| Crystal | Method | net spin moment [μB per atom] |
|---|---|---|
| A15 GeV3 | SCAN | 0.13 |